Computed values

monoclinic ordered In0.25Ga0.75Se (Cm) (+0.75% uniaxial strain along [100]) was studied in PET-OMAD-S+D3(BJ) (machine-learned potential), where its mean atomic volume equals 24.1 A^3/atom.